Calculated properties

When the (10-1) surface of Ca2VN3 (space group C2/c) (ending in CaV over CaN2, from the bulk band edges) is calculated with r²SCAN, the electron affinity is 1.3 eV. We ran r²SCAN on the (001) surface of Cu2Er2O5 (space group #33) (terminated by half a layer of O, with Cu beneath) and found that its average surface formation energy is 1.14 J m-2, its lowest empty surface level below the bottom of the conduction band is 0.85 eV and its directionally averaged mean tensile surface stress f is -0.7 N/m. When the (101) surface of AgSb2F12 (space group P-1) (ending in 2 F over F, from the bulk band edges) is calculated with HSE, the ionization energy is 11.2 eV. We ran r2SCAN+rVV10 with HSE06 band edges on H(i) in Ga2InSb3 (space group #9) (in the growth that favours it most) and found that its E_form (EF at midgap) is 1.91 eV. We ran HSE on the (101) surface of tetragonal calcium titanate (space group #140) (terminated by half a layer of CaO, with O beneath, from the bulk band edges) and found that its ionization energy is 7.6 eV. We ran HSE on the (010) surface of NdP5 (space group #11) (P-terminated, with P, P and P beneath, from the bulk band edges) (remark: 4f levels left out) and found that its electron affinity is 4.8 eV. When the (111) surface of B2 PtSc (space group #221) (terminated by half a layer of Pt, with Sc beneath) is calculated with r²SCAN, the work function is 3.5 eV. We ran HSE on Vac(La) in BiLaO4 (space group #15) and found that its (2+/+) defect level above the top of the valence band is 1.32 eV, its (2+/+) defect level below the bottom of the conduction band is 1.14 eV, its (+/−) defect level above the top of the valence band is 1.46 eV, its (+/−) defect level below the bottom of the conduction band is 0.99 eV, its (−/3−) defect level above the top of the valence band is 2.43 eV and its (−/3−) defect level below the bottom of the conduction band is 0.02 eV. We ran r2SCAN+rVV10 on the (100) surface of AlGa2Sb3 (space group #119) (AlGa2Sb3-terminated, with AlGa2Sb3 beneath) and found that its surface energy σ is 0.7 J m-2. When the (110) surface of Pt2Ta (space group #63) (Pt-terminated, with Ta beneath) is calculated with r²SCAN, the perpendicular relaxation of the outermost platinum atoms away from the slab's central plane is -0.13 Å. When Na(Rh) in ZrRhNaO4 (space group #74) is calculated with DD-RSH-CAM (remark: further charges may be stable), the (−/2−) defect level above the top of the valence band is 1.72 eV and the (−/2−) defect level below the bottom of the conduction band is 3.01 eV. When O(P) in ScSr3P3 (space group #14) (site 4e at 0.38 0.08 0.66) is calculated with HSE, the (+/0) defect level above the top of the valence band is 2.02 eV and the (+/0) defect level below the bottom of the conduction band is 0.33 eV. When a neutral B vacancy in FeCo10B3 (space group Fm-3m) (B-rich) is calculated with r²SCAN, the E_f is 1.5 eV. We ran HSE on Ge on Al's site next to a vacancy of O in alpha-Al2O3 (space group R-3c) (remark: Ge_Al–v_O(-3) can rearrange into a lower defect; Ge_Al–v_O can rearrange into a lower defect; some electrons of Ge_Al(-3) may be the host's own) and found that its Eb for (Ge(Al)-Vac(O))′′′ from Ge(Al)′′′ + Vac(O)^{×} (energy released on pairing) is 3.35 eV. When Li(Ca) in Ga2Ca3N4 (space group #15) (site 4e at 0 0.1 0.25, in the growth that favours it most) is calculated with r2SCAN with HSE06 band edges, the E_form (EF at midgap) is 0.58 eV. We ran HSE on the (010) surface of Ba4Ti3O10 (space group Fmm2) (ending in BaO over TiO2, from the bulk band edges) and found that its ionization energy is 3.9 eV.